DFT results

Crystal & Symmetry & Theory & Remark & Result & measured \\
\hline
LiSr2ReN4 & P21/m & HSE & - & calculated minimum direct band gap 2.86 eV; bandgap calculated with spin–orbit coupling (SOC) 2.87 eV & - \\
Cd2Zn2TeSe3 & C2 & HSE & - & calculated minimum direct band gap 1.70 eV; density ρ 5.47 g cm⁻³; E_compound − E_competing phases 27 meV/atom & - \\
CsLuCdTe3 & Cmcm & HSE & - & calculated minimum direct band gap 2.31 eV; bandgap calculated with spin–orbit coupling (SOC) 1.97 eV; density ρ 5.86 g cm⁻³; E_compound − E_competing phases -8 meV/atom & density = 6.106 g/cm³ (orthorhombic, X-ray density) \\
Cu2HgGeTeS3 & Cm & HSE & - & calculated minimum direct band gap 0.88 eV & - \\
CsTmW2O8 & P-3m1 & HSE & 4f levels left out & calculated minimum direct band gap 6.38 eV; bandgap calculated with spin–orbit coupling (SOC) 6.20 eV & - \\
Ba12CuRu3O28 & P1 & HSE & - & calculated minimum direct band gap 0.44 eV & - \\
BaGa2As2 & P21/c & HSE & - & calculated minimum direct band gap 1.83 eV; density ρ 5.44 g cm⁻³; E_compound − E_competing phases -24 meV/atom & BaGa2As2 (phase not stated): density = 5.53 g/cm³ (200 K, calculated from X-ray cell) \\
defect chalcopyrite zinc indium selenide & - & HSE & - & calculated minimum direct band gap 1.94 eV & smallest direct gap = 1.82 eV (thiogallate, 300 K, optical) \\
Ba2AlCr2F11 & P32 & r²SCAN+U & - & calculated minimum direct band gap 2.85 eV & - \\
Sr4SnN4 & P-1 & HSE & - & calculated minimum direct band gap 1.79 eV; bandgap calculated with spin–orbit coupling (SOC) 1.68 eV; density ρ 5.04 g cm⁻³ & - \\
cesium cadmium nitrite & R3 & HSE & - & calculated minimum direct band gap 4.23 eV & - \\
tin(II) phosphite & Cc & HSE & - & calculated minimum direct band gap 4.64 eV & - \\
RbAg2CuTe2 & C2/m & HSE & - & calculated minimum direct band gap 1.12 eV; bandgap calculated with spin–orbit coupling (SOC) 1.02 eV & - \\
BaGeSi & P213 & HSE & - & calculated minimum direct band gap 0.45 eV & - \\
RbRuS2 & C2/c & HSE & - & calculated minimum direct band gap 1.20 eV; bandgap calculated with spin–orbit coupling (SOC) 1.01 eV & - \\
Cu3PSe2S2 & Pmn21 & HSE & - & calculated minimum direct band gap 1.79 eV; density ρ 4.81 g cm⁻³; E_compound − E_competing phases 20 meV/atom & - \\
Cd3BeSe4 & P-43m & r²SCAN+rVV10 & - & calculated minimum direct band gap 1.61 eV & - \\
K2ZnSnTe4 & I-42m & HSE & - & calculated minimum direct band gap 1.65 eV; bandgap calculated with spin–orbit coupling (SOC) 1.20 eV & - \\
ordered Mg0.5Cd0.5Te & Pmn21 & HSE & - & calculated minimum direct band gap 2.34 eV; bandgap calculated with spin–orbit coupling (SOC) 2.08 eV & - \\
half-Heusler NbIrGe & - & HSE & - & calculated minimum direct band gap 1.96 eV; bandgap calculated with spin–orbit coupling (SOC) 1.27 eV & - \\
perovskite yttrium scandate & - & HSE & - & calculated minimum direct band gap 6.33 eV; bandgap calculated with spin–orbit coupling (SOC) 6.33 eV & YScO3 (phase not stated): band gap = 5.8 eV (film, co-sputtered on Ge) \\
farringtonite trimagnesium phosphate & - & HSE & - & calculated minimum direct band gap 7.12 eV; density ρ 2.73 g cm⁻³; E_compound − E_competing phases -69 meV/atom & density = 2.76 g/cm³ (farringtonite, calculated X-ray density) \\
GaGeO3 & R-3 & HSE & - & calculated minimum direct band gap 1.41 eV & - \\
Ga4SiC4 & P63mc & HSE & - & calculated minimum direct band gap 2.78 eV; bandgap calculated with spin–orbit coupling (SOC) 1.67 eV & - \\